With r2SCAN meta-GGA, we obtain for CaSc₂Cu₄Si₄ [Immm] an interband ε2 (3 eV) of 16 and an interband ε2 (5 eV) of 9.2.

Calculations on ScHf3C4 [P2/c] with r2SCAN meta-GGA yield an interband ε2 (0.5 eV) of 46, an interband ε2 (0.75 eV) of 23, an interband ε2 (1 eV) of 24, an interband ε2 (1.25 eV) of 19, an interband ε2 (1.5 eV) of 15 and an interband ε2 (2 eV) of 11.